Computed values

Crystal; Symmetry; Functional; ΔH_f [eV per atom]
CaAu11Ge; C2/m; r2SCAN; -0.16
tetragonal CoYSi; P4/nmm; r2SCAN; -0.71
Ba3Zn2Ga3; Cmcm; r2SCAN; -0.38
tetragonal Mn3Ta5; P4/mmm; r2SCAN; -0.09
SmAuIn; P-62m; r2SCAN; -0.87
monoclinic Co2Tb3Ge4; C2/m; r2SCAN; -0.74
rhombohedral Au6Sr12N; R-3; r2SCAN; -0.62
monoclinic RuSr2LiO6; P21/c; r2SCAN; -2.07
monoclinic TlAgBa4I2; P2/m; r²SCAN+rVV10; -0.97
rhombohedral Al6PdY2Si4; R-3m; r2SCAN; -0.50
orthorhombic GaAg2Mg8; Immm; r2SCAN; -0.11
rhombohedral Ir2RhTi4; R-3m; r2SCAN; -0.81